First-principles data

ferroelectric lithium niobate by DFT-PBEsol → K_0 116 GPa [measured: bulk modulus = 115.4 GPa (single crystal, 298 K, constant E, Reuss value from measured single-crystal elastic constants)]
Pt2GeSi (Pm, monoclinic) by PET-OMat-S (machine-learned potential) → K_0 147 GPa
NaCl-type niobium carbide, in the unit cell of NbN by DFT-PBEsol → K_0 391 GPa [measured: unstrained NbC (Fm-3m): bulk modulus = 296 GPa]
MgZnGe2O6 (R3, rhombohedral) by MACE-MPA-0 (machine-learned potential) → K_0 159 GPa
SnGe2SiO8 (Pmmm, orthorhombic) by MACE-MPA-0 (machine-learned potential) → K_0 209 GPa
beta-mercury sulfide, in the unit cell of CdS by DFT-PBE → K_0 63 GPa [measured: unstrained HgS (α (cinnabar), P3121): bulk modulus = 19.4 GPa (298 K)]
GeSi2 (P-3m1, trigonal) by GFN1-xTB (tight binding) → K_0 81 GPa
sodium (Im-3m, cubic) by PBE+D3(BJ) → K_0 9 GPa [measured: bulk modulus = 6.3 GPa (293 K)]
GaAlB2N4 (P3m1, trigonal) by SevenNet-0 (machine-learned potential) → K_0 258 GPa
Li4Mg2SiGeO8 (Pm, monoclinic) by MACE-MPA-0 (machine-learned potential) → K_0 86 GPa
Sr2AgCrO4 (P4/mmm) by PET-OMat-S (machine-learned potential) (remark: not the ground state) → K_0 97 GPa
AlGa2PAs2 (Imm2) by DFT-PBEsol → K_0 74 GPa
In2NAs (P-4m2, tetragonal) by DFT (LDA) → K_0 88 GPa
Sn2S3Se (P3m1, trigonal) by PBE+D3(BJ) → K_0 36 GPa
CdZnS2 (P3m1, trigonal), in the unit cell of CdZnSe2 by PBE+D3 → K_0 32 GPa
In2GaP3 (Imm2, orthorhombic) by DFT-PBEsol → K_0 72 GPa